{"compound": "initially bare cubic TaN(100), then modified (added F: 1.3 per nm²)", "system": "recoil ejection of F from the surface, F knocked outward at 0° to the surface normal, no atom higher, 1 F-Ta bond to the substrate, 0.77 nm² supercell at 0 K", "method": "r2SCAN molecular dynamics", "remark": "not checked against measurements", "estimated outward kinetic energy of the ejected F atom after a recoil of 8.97 eV [eV]": 2.83}